DFT results

Within anisotropic Eliashberg theory in r²SCAN, tetragonal TmPt7Sn2 (I4/mmm) is found to have a Tc within anisotropic Migdal-Eliashberg theory at the r2SCAN level of 0.0 K.

Within anisotropic Eliashberg theory in r²SCAN, TiAs2 (Pnnm) is found to have a Tc within anisotropic Migdal-Eliashberg theory at the r2SCAN level of 0.0 K.